Crystal	System	Theory	Result
Si-I	interstitial Ru (Ru_{i}), charge +1, spin 1/2, about D2d symmetry, nucleus: Si with 4 Si at 2.33 to 2.40 Å and 1 Ru at 2.44 Å, 2.44 Å from the atom with the most spin, mean of 4 alike	HSE06	Voronoi spin population of the atom 0.057 electrons; site-projected net spin of s character (PAW sphere) 0.001 electrons; spin-up minus spin-down p occupation in the atom's PAW sphere 0.025 electrons; N_d↑ − N_d↓ in the atom's PAW sphere -0.001 electrons
4H-SiC	defect pair of a P substitutional on Si and a C-site vacancy (P_{Si}–V_{C}), 4H polytype, charge +2, spin 1/2, on the quasi-cubic site of C and the quasi-cubic site of Si, about C3v symmetry, nucleus: C with 1 P at 1.81 Å and 3 Si at 1.91 to 1.93 Å, 1.81 Å from the atom with the most spin, mean of 3 alike	r2SCAN on HSE06 geometries	Voronoi spin population of the atom 0.049 electrons